According to SevenNet-l3i5 (machine-learned potential), a neutral Ta self-interstitial in ordered Ta0.5Nb0.5WSe4 (P-6m2) (pure-element reservoirs, 36-atom supercell) (remark: doubtful: it includes the strain energy of another functional's geometry) has an E_f of 1.10 eV.